Computed values

compound & symmetry & method & volume per atom [Å³/atom] \\
\hline
Cu1 Mg4 Sc4 Zn1 & Cmmm & r2SCAN & 21.0 \\
Rb2CsKAg4S4 & C2/m & HSE06 & 27.8 \\